glassy InGaZnO4, Zn atom (bonded to 4 O; 3.88 Å from the defect) at interstitial H (charge -1; as a hydroxyl; nearest metals Zn at 2.4 Å, Zn at 2.5 Å, Ga at 2.5 Å, Ga at 2.5 Å and In at 2.8 Å) by LAK on r2SCAN geometries (remark: such values missed their lab check; a learned potential made the glass; metals trap two of the electrons, and in HSE06 such forms are almost never as stable as charge +1) => ⁶⁷Zn C_Q 15.5 MHz